Calculated properties

compound  symmetry  theory  remark  net spin moment [μ_B/atom]
CuFeF6  R-3  r2SCANh  -  0.38
BiCoF6  P2/c  r2SCAN+U  -  0.00
RbGaSi3As4  Cm  r2SCAN  -  0.00
NaBe2BO3F2  R3  r2SCAN  -  0.00
CoMnS2  P3m1  r2SCAN  -  0.00
OsAl  P4/nmm  r2SCAN  -  0.00
K2AgCuF6  P21/c  r2SCAN+rVV10  -  0.00
TbSF  Pnma  PBE  4f moments left out  0.00